r²SCAN run on Ba2WO5 (Pnma), at 300 K finished: 50% thermal conductivity accumulation frequency = 57 cm^-1, 90% thermal conductivity accumulation frequency = 346 cm^-1
r2SCAN+rVV10 run on NaLuCl4 (Pbcn), at 300 K finished: 50% thermal conductivity accumulation frequency = 27 cm^-1, 90% thermal conductivity accumulation frequency = 105 cm^-1